We ran MACE-MPA-0 (machine-learned potential) on a neutral Se vacancy (site 1 of 3) in Zn7Se6Te in Imm2 (28-atom cell, from the pure elements) and found that its formation energy is 3.5 eV. When a neutral Ga-on-As antisite in Ga4N2AsSb in P-4m2 (32-atom cell, from the pure elements) is calculated with DFT (PBEsol), the formation energy is 1.1 eV. We ran DFT (r2SCAN) on a neutral Se vacancy (V_Se) (site 1 of 6) in triclinic Ge8SSe6Te in P1, #1 (32-atom cell, μ_i = μ_i(pure element)) (remark: doubtful: it relaxed to a cell whose proportions differ from the given one's by over 8%) and found that its formation energy is 1.9 eV. We ran hybrid DFT (HSE06) on a neutral Ta vacancy (V_Ta) (site 1 of 2) in orthorhombic tantalum tungsten molybdenum phosphide (TaWMoP3) in Pmm2, #25 (48-atom cell, μ_i = μ_i(pure element)) (remark: doubtful: it includes the strain energy of another functional's geometry) and found that its formation energy is 3.4 eV. When a neutral Pd vacancy (V_Pd) in cubic Pt-Pd-Ni compound PtPdNi4 in F-43m, #216 (24-atom cell, μ_i = μ_i(pure element)) is calculated with r2SCAN+rVV10 (remark: doubtful: it includes the strain energy of another functional's geometry), the formation energy is 1.9 eV. When a neutral As interstitial (As_i) in hexagonal strontium rhodium arsenide (SrRhAs) in P6_3/mmc, #194 (24-atom cell, μ_i = μ_i(pure element)) is calculated with DFT (PBEsol), the formation energy is 0.2 eV. We ran MACE-MPA-0 (machine-learned potential) on a neutral Ge interstitial (Ge_i) in monoclinic Ge3Si2 in C2/c, #15 (Ge-rich case, periodic cell with 50 atoms) and found that its formation energy is 2.9 eV. We ran PET-OMat-S (machine-learned potential) on a neutral Ca antisite on the Zr site (Ca_Zr) in tetragonal Ca-Zr-Ir compound CaZrIr2 in P4/mmm, #123 (32-atom cell, μ_i = μ_i(pure element)) and found that its formation energy is 2.1 eV.